[DFT (PBE)] NbO5Ta [Pmc2_1, No. 26]: longest distance from Ta to its first shell of neighbours = 2.077 Å
[rSCAN] AgNb [Pm-3m, No. 221] (remark: doubtful: it includes the strain energy of another functional's geometry): energy relative to the Pmma structure = 273.1 meV/atom
[HSE06@PBE] KYZr2O6 [P4/mmm]: calculated smallest direct gap = 4.942 eV
[PET-MAD-S 1.6 (machine-learned potential)] gallium(II) selenide, ultrathin sheet, uniaxial strain of +0.5% parallel to the shortest primitive vector: lowest optical phonon at the zone centre (negative if imaginary) = 54.04 cm⁻¹